interstitial H near the interface of SiO2 on Si(001) (model 2), 0.1 Å into the Si from interface 1, bonded to 2 Si at charge +1, bonded to 1 Si at charge -1 by DFT-HSE06 (remark: one site in one model; its rebonding leaves an atom further out short of a bond) -> net spin moment of the cell at charge -1 0.00 Bohr magnetons, shortest interatomic distance from the H atom to a bonded neighbour, Si, charge state -1 1.536 Å, q_IAO(H), charge state -1 -0.19 e
an O vacancy near the interface of orthorhombic HfO2(100) on amorphous SiO2, 1.8 Å into the orthorhombic HfO2 from interface 1, total charge +1, reaction: H in the O vacancy → the vacancy + H on a nearby anion by DFT-r2SCAN (remark: one path at one site in one model; not checked against measurements) -> forward reaction barrier 3.15 eV, reverse energy barrier 0.24 eV, total-energy change from initial to final state 2.91 eV
B1 MgO, complex of substitutional Na on the Mg site and substitutional Ti on the Mg site, charge 0, spin 1/2, about Cs symmetry, nucleus: O with 1 Ti at 1.98 Å, 4 Mg at 2.04 to 2.22 Å and 1 Na at 2.24 Å, 1.98 Å from the atom with the most spin by r²SCAN on HSE06 geometries (remark: in a test radical the isotropic part was over 25% off the all-electron value) -> isotropic part of the ¹⁷O hyperfine tensor 3.08 MHz, anisotropic ¹⁷O hyperfine coupling constant b (A∥ = a + 2b) 0.52 MHz
HfZrO4 (space group Cmmm), Mn on Hf's site by DD-RSH-CAM (remark: this charge state isn't settled) -> d_NN(Mn–O) at q = +1 1.85 Å, manganese displacement from the lattice site in the +1 charge state 0.13 Å, d_NN(Mn–O) at q = 0 1.96 Å, manganese displacement from the lattice site in the 0 charge state 0.00 Å, d_NN(Mn–O) at q = -1 2.00 Å, manganese displacement from the lattice site in the -1 charge state 0.00 Å